Calculated properties

An In atom (bonded to 4 O; to 5 O without the defect; 3.49 Å from the defect) at an O vacancy holding two H (charge +2; as one H on metal and a hydroxyl; the missing O was bonded to 2 In and 1 Ga; nearest metals Ga at 1.7 Å, In at 2.3 Å, In at 2.9 Å, In at 3.3 Å and Zn at 3.4 Å) in amorphous multicomponent oxide with In, Ga and Zn cations in a mole ratio of 3:1:1 was studied in r²SCAN (remark: such values missed their lab check, which had only other elements; a learned potential made the glass; includes a lasting rearrangement of the glass), where its QCC C_Q for In-115 equals -272 MHz and its η_Q equals 0.58. the gas-phase abstraction Pt(MeCp)(CH3)3 + Br → Pt(cyclo[C(CH2)CHCHCHCH])(CH3)3 + HBr was studied in ωB97X-D3(BJ), where its entropy change from separated reactants to the transition state on the doublet potential energy surface at 298 K and 1 bar equals -126.7 J/(mol K) and its ΔZPE‡ (doublet, relative to separated reactants) equals -16.6 kJ/mol.